defect chalcopyrite CdAl<sub>2</sub>S<sub>4</sub> in I-4, No. 82 | r2SCAN | mass per unit volume: 3.07 g/cm^3 | decomposition energy ΔE<sub>d</sub> (compound minus competing phases): -42 meV per atom | E<sub>coh</sub>: 4.03 eV per atom; vs measured: density 3 g/cm³
zinc beryllium oxide ZnBe<sub>4</sub>O<sub>5</sub> in I-4m2, No. 119 | r2SCAN | mass per unit volume: 3.92 g/cm^3 | E<sub>coh</sub>: 5.73 eV per atom
FrCsSn2I6 in Fm-3m, #225 | r2SCAN+rVV10 | mass per unit volume: 4.81 g/cm^3 | decomposition energy ΔE<sub>d</sub> (compound minus competing phases): 19 meV per atom
vacancy-ordered double perovskite Cs<sub>2</sub>SnBr<sub>6</sub> | r2SCAN+rVV10 | mass per unit volume: 4.58 g/cm^3 | decomposition energy ΔE<sub>d</sub> (compound minus competing phases): -88 meV per atom | E<sub>coh</sub>: 3.01 eV per atom
cesium neptunium oxide Cs<sub>2</sub>Np<sub>2</sub>O<sub>7</sub> in C2/m, No. 12 | r2SCAN | mass per unit volume: 6.62 g/cm^3 | decomposition energy ΔE<sub>d</sub> (compound minus competing phases): -41 meV per atom | E<sub>coh</sub>: 5.57 eV per atom
cesium scandium oxide CsScO<sub>2</sub> in Cmce, No. 64 | PBE | mass per unit volume: 3.77 g/cm^3 | decomposition energy ΔE<sub>d</sub> (compound minus competing phases): -17 meV per atom | E<sub>coh</sub>: 5.42 eV per atom
zirconium aluminum carbide Zr<sub>3</sub>Al<sub>3</sub>C<sub>5</sub> in P-6m2, No. 187 | PBEsol | mass per unit volume: 5.21 g/cm^3 | N(E<sub>F</sub>): 0.15 per eV per atom; vs measured: Zr3Al3C5 (P63/mmc): density 5.02 g/cm³ (ceramic)
Li2B2H7(BH4) in P1 | PBE | mass per unit volume: 0.68 g/cm^3 | decomposition energy ΔE<sub>d</sub> (compound minus competing phases): 41 meV per atom | E<sub>coh</sub>: 3.17 eV per atom
RbOH·3H<sub>2</sub>O in P1, No. 1 | r2SCAN+rVV10 | mass per unit volume: 2.40 g/cm^3 | decomposition energy ΔE<sub>d</sub> (compound minus competing phases): 13 meV per atom | E<sub>coh</sub>: 3.58 eV per atom
MgCN2 in Pnnm | r2SCAN | mass per unit volume: 2.55 g/cm^3 | decomposition energy ΔE<sub>d</sub> (compound minus competing phases): 58 meV per atom | E<sub>coh</sub>: 5.42 eV per atom
KBOS in C2, No. 5 | PBE | mass per unit volume: 1.71 g/cm^3 | E<sub>coh</sub>: 4.93 eV per atom
Ca<sub>2</sub>Co<sub>2</sub>SiC in Immm, No. 71 | r2SCAN | mass per unit volume: 3.91 g/cm^3 | E<sub>coh</sub>: 4.64 eV per atom | N(E<sub>F</sub>): 0.25 per eV per atom